crystal; symmetry; case; theory; result
SnGe₅Se₃Te₃; Cm; Se-site Sb (next to 6 Ge), on 1 of 9 sublattice sites; HSE; "computed max. energy gap near E_F 0.502 eV; computed E_LUMO − E_HOMO 0.000 eV"
Cs₃RbCd₂Pb₂; Pm; Pb-site In (site 2 of 2), on 1 of 8 sublattice sites; HSE; "computed max. energy gap near E_F 0.406 eV; computed E_LUMO − E_HOMO 0.406 eV; total magnetization of the cell 1 μB; largest on-site spin moment 0.134 μB"
Mg₃Cd₂HgTe₆; Cm; neutral Mg antisite on the Cd site (site 2 of 2), periodic cell with 36 atoms; N12; "computed max. energy gap near E_F 1.043 eV; computed E_LUMO − E_HOMO 1.043 eV"
Na₂HgSnSe₄; I-4; Hg-site Ga, on 1 of 4 sublattice sites; PBEsol+D3; "computed max. energy gap near E_F 1.051 eV; computed E_LUMO − E_HOMO 0.000 eV"